GGA-PBEsol predicts that the (010) surface of Ga (Cmcm, No. 63) (8.0 Å slab) has a DOS within ~0.2 eV of EF of 0.494 states/eV per atom.
GGA-PBEsol gives the (10-11) surface of Ni3Cu2 (R-3m) (4.3 Å film) a DOS within ~0.2 eV of EF of 1.339 states/eV per atom, a near-EF spin polarization of -73.57 % and a largest atomic spin magnetic moment of 0.735 Bohr magnetons.
HSE gives the (100) surface of Zr-Pd-Au compound ZrPd₂Au (I4/mmm, No. 139) (4.0 Å slab) a DOS within ~0.2 eV of EF of 0.925 states/eV per atom.
GGA-PBEsol gives the (010) surface of AuAsTe (Cm, No. 8) (4.0 Å slab) a DOS within ~0.2 eV of EF of 0.468 states/eV per atom.
r²SCAN predicts that the (010) surface of In-Sn compound In₄Sn₅ (C2/m, No. 12) (7.2 Å slab) (remark: doubtful) has a DOS within ~0.2 eV of EF of 0.305 states/eV per atom.
DFT-LDA gives the Cr-Rh compound Cr₈Rh (I4/mmm, No. 139) a DOS within ~0.2 eV of EF of 1.091 states/eV per atom.
GGA-PBEsol gives the (010) surface of niobium titanium carbide (Nb₅TiC₆) (C2/m, No. 12) (14.1 Å slab) a DOS within ~0.2 eV of EF of 0.361 states/eV per atom.
r2SCAN+SOC gives the (001) surface of Au3Cu (Pmmn) (9.8 Å film) (remark: doubtful) a DOS within ~0.2 eV of EF of 0.324 states/eV per atom.
GGA-PBEsol predicts that a slab cut parallel to the (110) plane of Ir-Ni-Cu-Al compound IrNiCuAl (~8 Å thick, outermost Al replaced by Ga) has a DOS within ~0.2 eV of EF of 0.738 states/eV per atom.
GGA-PBEsol gives the (112̄0) surface of Ga₃Al₂PSb₄ (R3m, No. 160) (6.4 Å slab) a DOS within ~0.2 eV of EF of 0.107 states/eV per atom.
GGA-PBEsol gives the (101) surface of Nb5Pd4Au (P4/mmm) (11.1 Å film) a DOS within ~0.2 eV of EF of 0.949 states/eV per atom.
r²SCAN gives the (010) surface of Ti-Ta-W compound TiTaW₂ (Imm2, No. 44) (4.5 Å slab) a DOS within ~0.2 eV of EF of 1.275 states/eV per atom.